DFT results

Ag2MgTiS4 in I-4; r2SCAN meta-GGA; Fröhlich electron-phonon coupling parameter for holes: 1.03; binding energy of the hole polaron: 41 meV; polaron mass for holes: 1.4 m₀; mean energy of the longitudinal polar phonons: 39 meV